DFT results

Crystal & System & Theory & Maximum bond angle θ(Cl-Sn-O) [deg] \\
\hline
gaseous SnCl3(OiPr)⁻ & doublet, anion of: trichloro(isopropoxo)tin & ωB97X-D3(BJ) & 99 \\
gaseous SnCl4(OH2) & name: aquatetrachlorotin & ωB97X-D3(BJ) & 177 \\
gaseous SnCl3(OH)⁻ & doublet, anion of: trichloro(hydroxo)tin & ωB97X-D3(BJ) & 102 \\